Compound; Symmetry; Case; Theory; Remark; Result
rhombohedral KIO3; R3, #146; nitrogen incorporated on the oxygen sublattice (site 2 of 4), substituted fraction x = 1/24; HSE06 hybrid DFT; -; "theoretical energy gap between occupied and unoccupied states 2.326 eV; total magnetic moment per cell 1 μB; maximum local spin moment 0.583 μB"
hexagonal CdBaOSe; P63mc, #186; copper incorporated on the cadmium sublattice, substituted fraction x = 1/8; DD-RSH-CAM; -; "theoretical energy gap between occupied and unoccupied states 3.354 eV; total magnetic moment per cell 1 μB; maximum local spin moment 0.902 μB"
SrHfO3; Pnma; V substituting for Sr, 1 in 8; GGA-PBEsol; -; theoretical energy gap between occupied and unoccupied states 0.717 eV
orthorhombic AlMnYS4; Imma, #74; tin incorporated on the aluminum sublattice, substituted fraction x = 1/4; HSE06 hybrid DFT; "not the ground state; doubtful: the moment doesn't fit the electron count, so bands are partly filled on this k-mesh"; "theoretical energy gap between occupied and unoccupied states 0.000 eV; total magnetic moment per cell 19.5 μB; maximum local spin moment 4.496 μB"
orthorhombic Ag3AsS4; Pmn21, #31; -; HISS; -; theoretical energy gap between occupied and unoccupied states 2.307 eV
hexagonal ZnKP; P63/mmc, #194; germanium incorporated on the phosphorus sublattice, substituted fraction x = 1/8; RS-DDH; -; theoretical energy gap between occupied and unoccupied states 0.000 eV
hexagonal perovskite Ta4Ba5O15; -; silicon incorporated on the oxygen sublattice (site 3 of 3), substituted fraction x = 1/15; PBEsol0; -; theoretical energy gap between occupied and unoccupied states 0.000 eV
tetragonal PtS; P42/m, #84; germanium incorporated on the sulfur sublattice, substituted fraction x = 1/16; rMS-RPBEl; -; theoretical energy gap between occupied and unoccupied states 0.116 eV
wurtzite-stannite HgCu2SiSe4; -; iron incorporated on the copper sublattice, substituted fraction x = 1/8; vdW-DF2; -; theoretical energy gap between occupied and unoccupied states 0.000 eV
trigonal Bi2SbSe3; P-3m1, #164; neutral native bismuth interstitial, supercell of 36 atoms; r²SCAN+D4; -; theoretical energy gap between occupied and unoccupied states 0.000 eV
monoclinic Sn3Ge4Se2Te5; Cm, #8; bismuth incorporated on the tin sublattice (site 2 of 3), substituted fraction x = 1/9; HSE06 hybrid DFT; -; theoretical energy gap between occupied and unoccupied states 0.000 eV
wurtzite GaAs; P63mc; Sb substituting for Ga, 1 in 18; r²SCAN+D3(BJ); -; theoretical energy gap between occupied and unoccupied states 0.000 eV
chalcopyrite MgGeP2; -; molybdenum incorporated on the germanium sublattice, substituted fraction x = 1/10; DD-r²SCANH; -; theoretical energy gap between occupied and unoccupied states 1.039 eV
tetragonal Sr2GeO4; I4/mmm, #139; neutral native strontium interstitial, supercell of 35 atoms; PBE0; -; theoretical energy gap between occupied and unoccupied states 3.247 eV
monoclinic GaIn5As3Sb3; Cm, #8; -; BEEF-vdW; -; theoretical energy gap between occupied and unoccupied states 0.000 eV
orthorhombic AgScBaS2Se; Cmcm, #63; cobalt incorporated on the silver sublattice, substituted fraction x = 1/6; HSE06 hybrid DFT; -; "theoretical energy gap between occupied and unoccupied states 1.189 eV; total magnetic moment per cell 2 μB; maximum local spin moment 1.888 μB"
laitakarite (Bi4Se3); -; indium incorporated on the bismuth sublattice (6-fold site), substituted fraction x = 1/16; HSE06+D3(BJ); -; theoretical energy gap between occupied and unoccupied states 0.029 eV
CsNa2SbSe4; I-42m; neutral Sb-on-Na antisite, 32-atom cell; B3PW91; -; theoretical energy gap between occupied and unoccupied states 1.305 eV
monoclinic ZnHg6Se3Te4; Cm, #8; neutral selenium-on-tellurium antisite (site 2 of 4), supercell of 42 atoms; HSE06 hybrid DFT; -; theoretical energy gap between occupied and unoccupied states 0.037 eV
post-perovskite MgGeO3; Cmcm, #63; carbon incorporated on the oxygen sublattice (4-fold site), substituted fraction x = 1/30; GGA-PBEsol; -; theoretical energy gap between occupied and unoccupied states 0.488 eV
monoclinic In5P2AsSb2; Cm, #8; neutral hydrogen interstitial, supercell of 30 atoms; r2SCAN meta-GGA; -; theoretical energy gap between occupied and unoccupied states 0.000 eV
stannite SnHgCu2Te4; -; molybdenum incorporated on the tin sublattice, substituted fraction x = 1/4; DFT-LDA; -; theoretical energy gap between occupied and unoccupied states 0.000 eV
monoclinic GdH2O2Cl; P21/m, #11; neutral missing hydrogen atom (site 2 of 2), supercell of 24 atoms; DD-r²SCANH; -; "theoretical energy gap between occupied and unoccupied states 3.935 eV; total magnetic moment per cell 29 μB; maximum local spin moment 6.968 μB"
MgInBi; F-43m; neutral In vacancy, 24-atom cell; HSE06 hybrid DFT; -; theoretical energy gap between occupied and unoccupied states 0.000 eV
monoclinic AlScY2N4; C2/m, #12; -; DFT-LDA; -; theoretical energy gap between occupied and unoccupied states 0.192 eV
rhombohedral Al4InAsSb4; R3m, #160; -; SOGGA11; -; theoretical energy gap between occupied and unoccupied states 0.047 eV
hexagonal-diamond Ge; P63/mmc; Cl substituting for Ge, 1 in 36; optPBE-vdW; -; theoretical energy gap between occupied and unoccupied states 0.000 eV
trigonal Ga8In8SiP11Sb4; P3m1, #156; -; optPBE-vdW; -; theoretical energy gap between occupied and unoccupied states 0.000 eV
triclinic AlIn6P5Sb2; P1, #1; neutral missing indium atom (site 1 of 6), supercell of 28 atoms; HSE06 hybrid DFT; -; theoretical energy gap between occupied and unoccupied states 0.000 eV
Cr2CoGaO6; R3; Cd substituting for Co, 1 in 4; HSE06 hybrid DFT; -; "theoretical energy gap between occupied and unoccupied states 0.940 eV; total magnetic moment per cell 23 μB; maximum local spin moment 2.882 μB"
orthorhombic AlGa3NAs3; Pmm2, #25; neutral missing arsenic atom (site 2 of 3), supercell of 32 atoms; r²SCAN+D3(BJ); -; theoretical energy gap between occupied and unoccupied states 0.000 eV
CaSb; P-62m; neutral Ca vacancy (site 2 of 2), 36-atom cell; r2SCAN meta-GGA; -; theoretical energy gap between occupied and unoccupied states 0.000 eV